When Bi₂S₂Te in Immm is calculated with DFT (PBEsol) (remark: doubtful), the hole effective mass (harmonic mean over directions) is 0.345 m_e. We ran r2SCAN+D3(BJ) on C₂H₅O₃Re in P2₁/c (under 3 GPa pressure) (remark: doubtful: two programs disagree under rVV10) and found that its hole effective mass (harmonic mean over directions) is 3.084 m_e.